Simulation summary

monoclinic ScAlNb₂O₈ (No. 3)
functional: DFT (LDA)
remark: doubtful: it includes the strain energy of another functional's geometry
ScNbO₄–AlNbO₄ mixing energy (P2/c endmembers as reference): 17.99 meV atom⁻¹